Computed values

With PET-OMat-S+D3(BJ) (machine-learned potential), we obtain for the (110) surface of chalcopyrite ZnGeP2 (I-42d) (3.9 Å film) an E_surf of 0.9 J/m2.